{"formula": "CuAu-ordered GaAlN2", "sg": "P-4m2", "xc": "LDA", "remark": "without LO-TO splitting", "highest-frequency Γ mode without LO–TO splitting [cm^-1]": 706}